r2SCAN+SOC gives mobile electrons in rhombohedral Mg$_2$ZrSnO$_6$ (space group R3) a thermopower at 900 K for a doping level of 1e+18 cm⁻³ of -721 μV K⁻¹, a thermopower at 900 K for a doping level of 1e+19 cm⁻³ of -523 μV K⁻¹, a thermopower at 900 K for a doping level of 1e+20 cm⁻³ of -331 μV K⁻¹ and a thermopower at 900 K for a doping level of 1e+21 cm⁻³ of -160 μV K⁻¹.
r²SCAN gives SC16 GaAs (space group Pa$\bar{3}$) (600 K) an ω at 50% κ$_{ph}$ accumulation (100 nm grains) of 60 cm⁻¹ and an ω at 90% κ$_{ph}$ accumulation (100 nm grains) of 140 cm⁻¹.
r2SCAN+SOC gives rhombohedral Ba$_3$LaIrO$_6$ (space group R$\bar{3}$c) (remark: The holes are so heavy that they may hop rather than move in bands, which the calculation assumes) an intrinsic carrier density at 900 K of 1.3e+16 cm^-3.
r2SCAN+U predicts that monoclinic Co(BF$_4$)F (space group C2/c) (remark: without LO-TO splitting) has a top zone-centre optical mode of 1093 cm⁻¹.